Computed values

[DFT-r2SCAN] NdTe (Fm-3m), no spin: formation enthalpy = -1.67 eV atom⁻¹ [expt.: NdTe (Fm-3m): formation enthalpy = -72 kcal/mol (298 K)]
[DFT-r2SCAN] HgGa2Se3 (Pmma): formation enthalpy = -0.43 eV atom⁻¹
[DFT-PBEsol] Pt5InSi (No. 123): formation enthalpy = -0.55 eV atom⁻¹
[DFT-HSE06] Cr5(PO4)4 (No. 2): formation enthalpy = -2.29 eV atom⁻¹
[r2SCAN+rVV10] Bi4O7 (P-1): formation enthalpy = -1.26 eV atom⁻¹
[DFT-r2SCAN] RhSbAs (P21/c): formation enthalpy = -0.56 eV atom⁻¹
[DFT-r2SCAN] Ba2NiH5 (No. 107): formation enthalpy = -0.53 eV atom⁻¹
[DFT-r2SCAN] Ag3Ga (P-6m2): formation enthalpy = 0.01 eV atom⁻¹
[r2SCAN+U] CuPtF6 (No. 2): formation enthalpy = -1.68 eV atom⁻¹
[DFT-r2SCAN] Ti3Nb2Ge3 (No. 193): formation enthalpy = -0.64 eV atom⁻¹
[DFT-r2SCAN] Bi2Ru2O7 (Fd-3m): formation enthalpy = -1.23 eV atom⁻¹
[DFT-r2SCAN] Zr4MoC5 (No. 166): formation enthalpy = -0.78 eV atom⁻¹